Computed values

[rev-vdW-DF2] OH-terminated α-cristobalite SiO2(101) with 4.9 single Si-OH groups per nm², band of the Si-Si stretch of Si bonded to three Cl and Si (mixed with the symmetric Si-Cl stretch of Cl bonded to Si; one mode per cell) at the reacting site after the step O-SiMe3* + Si2Cl6 → O-Si(SiCl3)Cl2* + SiMe3Cl (earlier: SiMe3(NMe2) binds at O-H and loses NMe2 as HNMe2; SiCl3 = trichlorosilyl), 1.6 nm² cell (remark: the product may have lower forms): mean bond length ⟨r⟩ of the stretching bonds = 2.336 Å